Computed values

| Crystal | System | Theory | Remark | Core-level Zn 2p binding-energy shift (relative to its element's mean in the defect-free film) [eV] |
|---|---|---|---|---|
| amorphous In-Zn oxide (In:Zn = 1:5) | Zn atom (with a share of the trapped electrons; neighbours O at 2.00, 2.04 and 2.09 Å; nearest metal Zn at 2.60 Å; 4.53 Å from the defect) at interstitial H (charge -1; as a hydroxyl; nearest metals Zn at 2.5 Å, Zn at 2.5 Å, Zn at 2.5 Å, Zn at 2.6 Å and Zn at 3.1 Å) | HSE06 ΔSCF on r²SCAN geometries | not checked against measurements; a learned potential made the glass; it may ionize in a larger cell; metals trap two of the electrons, and in HSE06 such forms are almost never as stable as charge +1; without the cell's charged background, about 0.2 eV higher per unit of positive charge | -0.15 |